Calculated properties

Si-I, Sn_{Si}-v_{Si}, charge +1, spin 1/2, about C2h symmetry, nucleus: Si with 4 Si at 2.36 to 2.39 Å, 3.92 Å from the atom with the most spin, mean of 2 alike
functional: HSE06
remark: sensitive to the k-mesh; the isotropic part lacks core polarization
isotropic ²⁹Si hyperfine coupling a: -8.78 MHz
axial ²⁹Si hyperfine coupling b (A∥ = a + 2b): -2.08 MHz